DFT results

wurtzite gallium nitride (P63mc, #186), defect pair of a Mg atom occupying a Ga lattice site and a vacancy on the N sublattice, charge +1, spin 1/2, about Cs symmetry, nucleus: Ga with 4 N at 1.93 to 1.98 Å, 3.06 Å from the atom with the most spin, mean of 2 alike, the higher in isotropic coupling's size of 2 such; DFT-HSE06 (remark: this charge is never the stable one); nuclear quadrupole coupling constant (NQCC) of gallium-69: 12.0 MHz; quadrupole asymmetry parameter: 0.50; atomic spin population (Voronoi partitioning): 0.004 electrons; local s-channel spin population (PAW-sphere projection): 0.002 electrons; site-projected net spin of p character (PAW sphere): 0.002 electrons; Nd↑ − Nd↓ in the atom's PAW sphere: 0.001 electrons